Simulation summary

rev-vdW-DF2 predicts that Ca3 Mo2 O10 Pb1 (Pmm2) (remark: doubtful: two programs disagree under rev-vdW-DF2) has a hole eff. mass (directional harmonic avg.) of 2.352 m_e.
HISS predicts that the (001) facet of Ga2 Ge1 O5 (Cmcm) (t_film = 14.4 Å) has a calculated bandgap of 5.30 eV.
PBEsol+SOC gives the (001) facet of Ni2 Pt1 (I4₁/amd) (t_film = 5.5 Å) an electron work function of 5.37 eV.
HSE06+D3 predicts that Hf3 S4 Se2 (P31m) has an a-axis lattice constant of 6.331 Å, a lattice parameter c of 6.154 Å, a density ρ of 6.387 g/cc, a mean nearest-neighbor separation of 2.559 Å and a mean interlayer distance of 6.154 Å.
DFT (r2SCAN) predicts that the (112̄0) facet of Co2 Ru5 (R3̄m) (t_film = 4.0 Å) has a net spin moment of 0.65 Bohr magnetons per atom.
r2SCAN+SOC predicts that a Hf dopant on a Sc site (site 2 of 3) in Ir3 Sc5 (P1̄) (1 in every 20 substituted) (remark: doubtful: it includes the strain energy of another functional's geometry) has a substitution energy of 0.17 eV.
DFT (PBEsol) gives a neutral vacant Rb site in Cs1 I2 K2 O1 Rb1 (I4mm) (35-atom supercell, referenced to the pure elements) a formation energy E_f of 2.02 eV.
DFT-LDA predicts that a W dopant on an Al site in manganese aluminum (Pm3̄m) (W doping level: 25%) has a mean density of states in a window of roughly ±0.4 eV centred on EF of 0.933 states/eV per atom, a spin polarization P close to the Fermi level of -61.46 %, a total spin moment ms of the cell of 4.822 Bohr magnetons and a highest spin magnetic moment among all atomic sites of 1.220 Bohr magnetons.
DD-RSH-CAM predicts that a Tl dopant on an Al site (site 3 of 3) in ordered In₀.₂Ga₀.₂Al₀.₆Sb (P1) (1 in every 9 substituted) has a calculated largest energy gap near the Fermi level of 0.938 eV and a calculated gap between the highest occupied and lowest unoccupied levels of 0.938 eV.
hybrid DFT (HSE06) predicts that the (112̄0) facet of Mg2 P2 Sr1 (P3̄m1) (t_film = 6.4 Å) has a calculated bandgap of 1.58 eV.
DFT (r2SCAN) gives neutral C in an interstitial position in N4 Ta2 Y1 (Cmcm) (42 atoms per supercell) a maximum change in position of a host atom of 0.733 Å.
DFT (r2SCAN) gives As substituting for S (next to 1 Cu and 3 Sc) in YSc4CuS8 (R3m) (1 in 16) a substitution energy of 2.82 eV.
hybrid DFT (HSE06) gives Ge substituting for Si (3-fold site) in LaPtSi2 (C2/c) (1 in 16) (remark: doubtful: it includes the strain energy of another functional's geometry) a substitution energy of 0.00 eV.
DFT (r2SCAN) gives As1 Ga8 N1 P4 Sb2 (Cm) a mean density of states in a window of roughly ±0.4 eV centred on EF of 0.086 states/eV per atom and a mixing energy relative to Ga₄P₂AsSb and Ga₄P₂NSb in the P3m1 structure of -5.551 meV/atom.
r2SCAN+SOC gives the (112̄0) facet of C2 Nb4 S1 Sn1 (P6̄m2) (t_film = 6.5 Å) an electron work function of 3.89 eV.
DFT (PBEsol) predicts that Pt substituting for Ta in beta-TaNO (P21/c) (1 in 8) has a substitution energy of 8.54 eV.
DFT (r2SCAN) predicts that a neutral vacant Sn site in Pb1 S2 Sn1 (P1̄) (32 atoms per supercell) has a mean outward NN displacement Δr around the defect of 0.158 Å.
Stillinger-Weber (force field) gives ordered Hg₀.₄Zn₀.₆S₀.₆Te₀.₄ (Cm) a bulk modulus of 74 GPa.
DFT (r2SCAN) gives the (001) facet of β-LiSn (I4₁/amd) (t_film = 10.7 Å) (remark: doubtful) a mean density of states in a window of roughly ±0.2 eV centred on EF of 0.416 states/eV per atom.
BEEF-vdW predicts that SrMgRh2Ge2 (P4mm) has a mean density of states in a window of roughly ±0.4 eV centred on EF of 0.410 states/eV per atom.
HSEsol predicts that the (110) facet of lithium aluminum diselenide (I4̄2d) (t_film = 8.3 Å) has a VBM depth below vacuum of 6.79 eV.
DFT (r2SCAN) gives Ir1 Y1 Zn1 (Cmcm) a volume of 18.8 Å3/atom.
hybrid DFT (HSE06) predicts that the (010) surface of HfTi2GeO8 (Immm) (9.7 Å film) has a calculated lowest direct band-gap energy E_dir of 3.105 eV.
DD-PBE0 gives orthorhombic perovskite lanthanum yttriate a calculated largest energy gap near the Fermi level of 6.913 eV and a calculated gap between the highest occupied and lowest unoccupied levels of 6.913 eV.